1. amorphous In-Ga-Zn oxide (In:Ga:Zn = 1:4:1), O atom (bonded to 1 In and 2 Ga; 2.51 Å from the defect) at an O vacancy holding two H (charge 0; as two H on metals; the missing O was bonded to 2 Ga and 1 Zn; nearest metals Ga at 1.8 Å, Ga at 2.4 Å, Zn at 2.6 Å, Ga at 3.0 Å and Ga at 3.6 Å): r²SCAN (remark: such values missed their lab check; a learned potential made the glass; includes a lasting rearrangement of the glass) C_Q(¹⁷O) 4.81 MHz, EFG tensor asymmetry 0.68